First-principles data

Crystal & System & Theory & Remark & Result \\
\hline
hydroxylated monoclinic HfO₂(1̄11), 2.3 terminal and 2.3 bridging OH groups per square nanometre, after 4.6 OH-to-fluorine exchanges per square nanometre & one impact of a neutral 50 eV Ar atom, incident along the normal, aimed at a point 0.1 Å from the highest Hf atom, on a line that passes 1.88 Å from F 0.6 Å above the top and 0.10 Å from Hf 0.4 Å below the top, slab at 0 K & r2SCAN meta-GGA & not checked against measurements; the pseudopotentials make the closest collision's repulsion too high; one trajectory, not a mean; too near zero to tell its sign & lasting energy change (of the relaxed slab and whatever left it, at rest, over the untouched slab and the free projectile) 0.01 eV \\
bare Mo(110) slab & one impact of a neutral 50 eV Ar atom, incident along the normal, aimed at a point 0.1 Å from the middle of the widest gap between the top atoms, on a line that passes 1.56 Å from Mo at the top and 1.72 Å from Mo at the top, slab at 0 K & r2SCAN meta-GGA & not checked against measurements; a longer run might end differently; one trajectory, not a mean & lasting energy change (of the relaxed slab and whatever left it, at rest, over the untouched slab and the free projectile) 2.97 eV \\
Si(111):H (one H per top Si atom) after exchange of 5.2 H per nm² for F & one impact of a neutral 25 eV Ar atom, incident along the normal, aimed at a point 0.1 Å from the highest Si atom, on a line that passes 0.10 Å from H 1.5 Å above the top and 0.10 Å from Si at the top, slab at 0 K & RPBE on r2SCAN geometries & not checked against measurements; one trajectory, not a mean & lasting energy change (of the relaxed slab and whatever left it, at rest, over the untouched slab and the free projectile) 8.23 eV \\
Si0.5Ge0.5(100)-(2×1), with one Cl on each dimer atom & one impact of a neutral 35 eV Ar atom, incident along the normal, aimed at a point 0.1 Å from the highest Si atom, on a line that passes 0.64 Å from Cl 1.9 Å above the top and 0.10 Å from Si at the top, slab at 0 K & PBEsol on r2SCAN geometries & not checked against measurements; the slab is thin for this impact; one trajectory, not a mean & lasting energy change (of the relaxed slab and whatever left it, at rest, over the untouched slab and the free projectile) 4.50 eV \\
(0001) face of α-quartz SiO₂ bearing 9.7 geminal Si–OH per nm², after 5.6 HF per nm² were added & one impact of a neutral 50 eV Ar atom, incident along the normal, aimed at a point 0.1 Å from the highest Si atom, on a line that passes 0.63 Å from O 3.1 Å above the top and 0.63 Å from H 2.6 Å above the top, slab at 0 K & r2SCAN meta-GGA & not checked against measurements; a longer run might end differently; one trajectory, not a mean & lasting energy change (of the relaxed slab and whatever left it, at rest, over the untouched slab and the free projectile) 1.95 eV \\
GaN(0001) with three Cl for every four top Ga atoms & one impact of a neutral 50 eV Ar atom, incident along the normal, aimed at a point 0.1 Å from the highest atom, which is Cl, on a line that passes 0.13 Å from Cl 2.1 Å above the top and 0.40 Å from Ga at the top, slab at 0 K & r2SCAN+rVV10 on r2SCAN geometries & not checked against measurements; one trajectory, not a mean & lasting energy change (of the relaxed slab and whatever left it, at rest, over the untouched slab and the free projectile) 4.03 eV \\
pristine (100) facet of TiN & one impact of a neutral 5 eV F atom, incident along the normal, on a line that passes 1.08 Å from N at the top and 1.12 Å from Ti 0.2 Å below the top, slab at 0 K & r2SCAN meta-GGA & not checked against measurements; one trajectory, not a mean & lasting energy change (of the relaxed slab holding the F and whatever left it, at rest, over the untouched slab and the free projectile) -5.39 eV \\
bare W(100) slab & one impact of a neutral 25 eV He atom, incident along the normal, on a line that passes 1.46 Å from W at the top and 1.59 Å from W at the top, slab at 0 K & RPBE on r2SCAN geometries & not checked against measurements; one trajectory, not a mean; too near zero to tell its sign & lasting energy change (of the relaxed slab and whatever left it, at rest, over the untouched slab and the free projectile) -0.09 eV \\
rearranged form of bare β-Si3N4(0001) & one impact of a neutral 5 eV O atom, incident along the normal, aimed at a point 0.1 Å from the highest Si atom, on a line that passes 0.10 Å from Si 0.6 Å below the top and 1.66 Å from N at the top, slab at 0 K & r2SCAN+rVV10 on r2SCAN geometries & not checked against measurements; one trajectory, not a mean & lasting energy change (of the relaxed slab holding the O and whatever left it, at rest, over the untouched slab and the free projectile) -3.61 eV \\